Computed values

At the r²SCAN level, Ga substituting for Zn (site 2 of 2) in Zn2SiO4 in R-3 (1 in 12) (remark: doubtful) shows a substitution energy of 1.23 eV.